Calculated properties

Calculations on Ir3Rh15Al16Ga2 in P1 (middle pair) with PBEsol yield an electronic DOS in a window of about ±0.4 eV centered on the Fermi energy of 0.354 states/eV per atom and a defect pairing energy (negative when pairing is favourable) of -0.034 eV. With HISS, we obtain for a neutral Co interstitial in IrCoPbO6 in P312 (27-atom cell) a total magnetization of the cell of 5 μ_B and a largest on-site spin moment of 0.944 μ_B.